Simulation summary

r2SCAN+rVV10 gives the etch step (*O)3SiF + CF4(g) → (*O)2SiF2 + *OCF3 (CF4 breaking the Si-O back bond) on α-cristobalite SiO2(101) with 4.9 F per nm² (1.63 nm² cell) (remark: charges from the smooth valence density) a Bader charge of the reacting Si atom at the transition state of 3.29 e, a Bader charge of the reacting O atom at the transition state of -1.54 e, a Bader charge of the reacting C atom at the transition state of 2.57 e and a Bader charge of the reacting F atom at the transition state of -0.79 e.